First-principles data

formula & symmetry & theory & remark & energy of mixing from Rb2PdH2 and K2PdH2 in the I4/mmm structure [meV/atom] \\
\hline
KRbPdH2 & Cmcm & LDA & doubtful: it includes the strain energy of another functional's geometry & 4.684 \\
Pd$_2$Rb$_3$KH$_4$ & Amm2, orthorhombic & HSE06 & doubtful: it includes the strain energy of another functional's geometry & 3.360 \\